Calculated properties

We ran r²SCAN+rVV10 on C10H12N4OS [P-1] and found that its ⟨q_Bader⟩(C) is 0.26 e, its ⟨q_Bader⟩(H) is 0.15 e, its ⟨q_Bader⟩(O) is -1.15 e, its ⟨q_Bader⟩(N) is -0.81 e and its ⟨q_Bader⟩(S) is -0.04 e. When CrMnFe [P-3m1] is calculated with r2SCAN, the ⟨q_Bader⟩(Cr) is 0.18 e, the ⟨q_Bader⟩(Mn) is 0.04 e and the ⟨q_Bader⟩(Fe) is -0.22 e. When Rb2PaWO6 [Fm-3m] is calculated with r2SCAN, the ⟨q_Bader⟩(Rb) is 0.83 e, the ⟨q_Bader⟩(Pa) is 2.88 e, the ⟨q_Bader⟩(W) is 2.90 e and the ⟨q_Bader⟩(O) is -1.24 e. We ran r2SCAN on TiNbPd2 [Pmmm] and found that its ⟨q_Bader⟩(Ti) is 1.24 e, its ⟨q_Bader⟩(Nb) is 0.86 e and its ⟨q_Bader⟩(Pd) is -1.05 e. When Ba2MnPt4Ga3 [P-4m2] is calculated with r2SCAN, the ⟨q_Bader⟩(Ba) is 1.30 e, the ⟨q_Bader⟩(Mn) is 0.80 e, the ⟨q_Bader⟩(Pt) is -1.19 e and the ⟨q_Bader⟩(Ga) is 0.46 e. When Cu2HfTeSe2 [C2/m] is calculated with r2SCAN, the ⟨q_Bader⟩(Cu) is 0.26 e, the ⟨q_Bader⟩(Hf) is 1.91 e, the ⟨q_Bader⟩(Te) is -0.75 e and the ⟨q_Bader⟩(Se) is -0.83 e. We ran r2SCAN on NiAuAs4 [P21/c] and found that its ⟨q_Bader⟩(Ni) is 0.13 e, its ⟨q_Bader⟩(Au) is -0.28 e and its ⟨q_Bader⟩(As) is 0.04 e. We ran r2SCAN on Li2PuSbS4 [P2/m] and found that its ⟨q_Bader⟩(Li) is 0.91 e, its ⟨q_Bader⟩(Pu) is 1.80 e, its ⟨q_Bader⟩(Sb) is 1.29 e and its ⟨q_Bader⟩(S) is -1.23 e. We ran r2SCAN on YbOsB2 [Pnma] and found that its ⟨q_Bader⟩(Yb) is 1.44 e, its ⟨q_Bader⟩(Os) is -0.46 e and its ⟨q_Bader⟩(B) is -0.49 e. We ran r2SCAN on BaYBO4 [P21/m] and found that its ⟨q_Bader⟩(Ba) is 1.61 e, its ⟨q_Bader⟩(Y) is 2.21 e, its ⟨q_Bader⟩(B) is 2.39 e and its ⟨q_Bader⟩(O) is -1.55 e. We ran r²SCAN+rVV10 on TlGdP2S6 [P21] and found that its ⟨q_Bader⟩(Tl) is 0.68 e, its ⟨q_Bader⟩(Gd) is 1.96 e, its ⟨q_Bader⟩(P) is 1.38 e and its ⟨q_Bader⟩(S) is -0.90 e. When β-Mg17Al12 is calculated with r2SCAN, the ⟨q_Bader⟩(Mg) is 1.37 e and the ⟨q_Bader⟩(Al) is -1.94 e. We ran r2SCAN on LaZn [Pnma] and found that its ⟨q_Bader⟩(La) is 0.98 e and its ⟨q_Bader⟩(Zn) is -0.98 e. We ran r2SCAN on WTeO6 [P21/c] and found that its ⟨q_Bader⟩(W) is 3.25 e, its ⟨q_Bader⟩(Te) is 3.64 e and its ⟨q_Bader⟩(O) is -1.15 e. We ran r²SCAN+rVV10 on Y2NiTe [R3m] and found that its ⟨q_Bader⟩(Y) is 1.62 e, its ⟨q_Bader⟩(Ni) is -1.88 e and its ⟨q_Bader⟩(Te) is -1.36 e. When Ag2TeSe3 [Immm] is calculated with r2SCAN, the ⟨q_Bader⟩(Ag) is 0.41 e, the ⟨q_Bader⟩(Te) is 0.70 e and the ⟨q_Bader⟩(Se) is -0.50 e. When CrAsSe3 [Pnma] is calculated with r²SCAN+rVV10, the ⟨q_Bader⟩(Cr) is 1.24 e, the ⟨q_Bader⟩(As) is 0.60 e and the ⟨q_Bader⟩(Se) is -0.61 e. We ran r²SCAN+U on Li2CuPtO4 [P2/m] and found that its ⟨q_Bader⟩(Li) is 0.91 e, its ⟨q_Bader⟩(Cu) is 1.14 e, its ⟨q_Bader⟩(Pt) is 1.55 e and its ⟨q_Bader⟩(O) is -1.13 e. When Sn4SbTe2Se [P2/m] is calculated with r²SCAN+rVV10, the ⟨q_Bader⟩(Sn) is 0.66 e, the ⟨q_Bader⟩(Sb) is -0.51 e, the ⟨q_Bader⟩(Te) is -0.63 e and the ⟨q_Bader⟩(Se) is -0.88 e. We ran r2SCAN on CaY2PdO6 [P21/c] and found that its ⟨q_Bader⟩(Ca) is 1.53 e, its ⟨q_Bader⟩(Y) is 2.23 e, its ⟨q_Bader⟩(Pd) is 1.49 e and its ⟨q_Bader⟩(O) is -1.25 e. When Tm2Fe12P7 [P-6] is calculated with r2SCAN, the ⟨q_Bader⟩(Tm) is 1.63 e, the ⟨q_Bader⟩(Fe) is 0.34 e and the ⟨q_Bader⟩(P) is -1.05 e. We ran r2SCAN on Ni4Rh3Ir [C2/m] and found that its ⟨q_Bader⟩(Ni) is 0.23 e, its ⟨q_Bader⟩(Rh) is -0.17 e and its ⟨q_Bader⟩(Ir) is -0.40 e. We ran r²SCAN+U on Ba3NpO6 [C2/m] and found that its ⟨q_Bader⟩(Ba) is 1.58 e, its ⟨q_Bader⟩(Np) is 2.78 e and its ⟨q_Bader⟩(O) is -1.25 e. When La2MgPt2 [P4/mbm] is calculated with r2SCAN, the ⟨q_Bader⟩(La) is 1.45 e, the ⟨q_Bader⟩(Mg) is 0.92 e and the ⟨q_Bader⟩(Pt) is -1.91 e. We ran r2SCAN on NbVWMo [F-43m] and found that its ⟨q_Bader⟩(Nb) is 0.46 e, its ⟨q_Bader⟩(V) is 0.64 e, its ⟨q_Bader⟩(W) is -0.72 e and its ⟨q_Bader⟩(Mo) is -0.37 e. When Cu2Au5Zn [I4/mmm] is calculated with r2SCAN, the ⟨q_Bader⟩(Cu) is 0.36 e, the ⟨q_Bader⟩(Au) is -0.26 e and the ⟨q_Bader⟩(Zn) is 0.57 e. We ran r2SCAN on NiRu2Ga3 [Cmmm] and found that its ⟨q_Bader⟩(Ni) is -0.24 e, its ⟨q_Bader⟩(Ru) is -0.66 e and its ⟨q_Bader⟩(Ga) is 0.52 e. We ran r²SCAN+rVV10 on C2H5N5 [P21/c] and found that its ⟨q_Bader⟩(C) is 1.34 e, its ⟨q_Bader⟩(H) is 0.40 e and its ⟨q_Bader⟩(N) is -0.94 e. When CuGa2AsSe2 [Cmc21] is calculated with r2SCAN, the ⟨q_Bader⟩(Cu) is 0.31 e, the ⟨q_Bader⟩(Ga) is 0.91 e, the ⟨q_Bader⟩(As) is -0.57 e and the ⟨q_Bader⟩(Se) is -0.78 e. When Ba2CoO4 [P21/c] is calculated with r²SCAN+U, the ⟨q_Bader⟩(Ba) is 1.60 e, the ⟨q_Bader⟩(Co) is 1.66 e and the ⟨q_Bader⟩(O) is -1.21 e. We ran r2SCAN on Sr2Pd6Sb3 [P-62m] and found that its ⟨q_Bader⟩(Sr) is 1.42 e, its ⟨q_Bader⟩(Pd) is -0.45 e and its ⟨q_Bader⟩(Sb) is -0.04 e. When K2Po(OH)6 [R-3] is calculated with r2SCAN, the ⟨q_Bader⟩(K) is 0.87 e, the ⟨q_Bader⟩(Po) is 2.43 e, the ⟨q_Bader⟩(O) is -1.29 e and the ⟨q_Bader⟩(H) is 0.59 e.